DFT results

Mn$_{3}$AlB$_{4}$ [Pmmm] was studied in TM (remark: doubtful: it includes the strain energy of another functional's geometry), where its ΔH$_{f}$ equals -0.47 eV atom⁻¹.